Simulation summary

| formula | case | functional | remark | result |
|---|---|---|---|---|
| InAs/GaAs0.125Sb0.875 on GaSb(001) | - | HSE06+SOC | - | CBO (GaAs$_{0.125}$Sb$_{0.875}$ relative to InAs) 0.710 eV; VBO (InAs relative to GaAs$_{0.125}$Sb$_{0.875}$) -0.535 eV; calculated bandgap of InAs 0.263 eV; calculated bandgap of GaAs$_{0.125}$Sb$_{0.875}$ 0.438 eV |
| Ag(001) coating on BaF$_{2}$(110) | - | r²SCAN+rVV10 | this method failed a lab check: a work of adhesion's change between two substrates | reversible work per unit area to separate the interface into two free surfaces 0.35 J m-2; metal–substrate work of adhesion W$_{a}$ (not exceeding 2σ_metal) 0.35 J m-2; equilibrium wetting angle θ$_{eq}$ 137 ° |
| SrS$_{2}$(112)/CuBr(100) interface | - | r²SCAN+rVV10 with HSE06 band edges | - | VBO (SrS$_{2}$ relative to CuBr) 0.03 eV; CBO (SrS$_{2}$ relative to CuBr) 0.22 eV |
| crystalline Re$_{3}$Ni/a-ZrO$_{2}$ interface, interfacial oxygen 2 nm⁻² | - | DFT (r2SCAN) | a learned potential made the glass | vacuum work function of the separated metal slab 5.249 eV; work per unit area to separate the interface without relaxation 2.305 J m-2 |
| Lu on ZnTe(001) | - | r²SCAN with HSE06 band edges | this method failed a lab check: a barrier's change between two contacts on one III–V crystal; this method failed a lab check: a barrier's change between two nitrides or other such compounds on Si or Ge | n-type barrier height 0.68 eV; p-type barrier height 1.28 eV |
| interface of PbZrO$_{3}$ with PbHfO$_{3}$ grown on PbZrO$_{3}$(001) | - | a dielectric-dependent hybrid+SOC | - | VBO (PbZrO$_{3}$ relative to PbHfO$_{3}$) -0.047 eV; calculated bandgap of PbZrO$_{3}$ 3.495 eV; calculated bandgap of PbHfO$_{3}$ 3.298 eV |
| Pmn21 Cu3AsS4(010) on Fm-3m Cs2TeCl6(111) | - | r²SCAN+rVV10 | - | work per unit area to separate the interface into two free surfaces 0.29 J m-2; d$_{min}$ (film–substrate) 2.79 Å; potential step due to the interface dipole 0.80 eV |
| Te substituting for Si at the TiSi(101)/Si(001) interface | 2D concentration of 1.69×10¹⁴ atoms per cm² | DFT (r2SCAN) | a nearly equal site gives another shift; a lone dopant may differ; an idealized interface; this method failed its lab check | site energy w.r.t. the main interface site (substitutional, bulk-like Si) 1.29 eV; E(Si site, 7th Si atomic layer) − E(main interface site) 1.27 eV; energy for Si-site substitution in the third atomic layer of Si with respect to the main interfacial site 0.65 eV; relative energy (Si site in the 2nd Si atomic layer vs. main interface site) 0.08 eV; energy difference ΔE for Si-site substitution in the first Si atomic layer, measured from the main interface site 0.32 eV; site energy w.r.t. the main interface site (substituting for Si, 1st TiSi atomic layer) 0.00 eV |
| interface of CdSeTe (Te fraction 0.375) with CdSeTe (Te fraction 0.25) grown on CdSe$_{0.75}$Te$_{0.25}$(001) | - | HSE06+SOC | - | CBO (CdSe$_{0.75}$Te$_{0.25}$ relative to CdSe$_{0.625}$Te$_{0.375}$) -0.078 eV; VBO (CdSe$_{0.625}$Te$_{0.375}$ relative to CdSe$_{0.75}$Te$_{0.25}$) 0.137 eV; calculated bandgap of CdSe$_{0.625}$Te$_{0.375}$ 1.126 eV; calculated bandgap of CdSe$_{0.75}$Te$_{0.25}$ 1.186 eV |
| Pt(100)/monolayer phosphorene contact | - | r²SCAN+rVV10 | - | energy per unit area to separate the interface into unrelaxed slabs 3.231 J m-2; equilibrium interlayer distance d$_{eq}$ 2.031 Å; work function Φ of the contact 5.814 eV; E$_{vac}$(with sheet) − E$_{vac}$(without sheet) -1.433 eV |
| P63/mmc Hf(0001) on R-3m CdCl2(0001) | - | r²SCAN+rVV10 | this method failed a lab check: work of separation | work per unit area to separate the interface into two free surfaces 1.67 J m-2 |
| crystalline MoRu on amorphous Al2O3 | - | r²SCAN with HSE06 band edges | a learned potential made the glass; doubtful | p-type barrier height 4.248 eV |
| Mg$_{2}$Si(110)/ZnSiAs$_{2}$(110) interface | - | r²SCAN+rVV10 with HSE06 band edges | - | VBO (Mg$_{2}$Si relative to ZnSiAs$_{2}$) 0.39 eV; CBO (Mg$_{2}$Si relative to ZnSiAs$_{2}$) -0.77 eV |
| SrY$_{2}$O$_{4}$(001) with a BaNbO$_{3}$(110) overlayer | - | r²SCAN+rVV10 | - | d$_{min}$ (film–substrate) 2.05 Å; potential step due to the interface dipole 0.82 eV |
| LaS on GaSb(001) | - | r²SCAN with HSE06 band edges | this method failed its lab check | n-type barrier height 0.19 eV; p-type barrier height 0.34 eV |
| RuSb$_{2}$(101) with a SnSe(010) [Cmcm] overlayer | - | r²SCAN+rVV10 | - | work per unit area to separate the interface into two free surfaces 0.86 J m-2; d$_{min}$ (film–substrate) 2.61 Å; potential step due to the interface dipole -0.74 eV |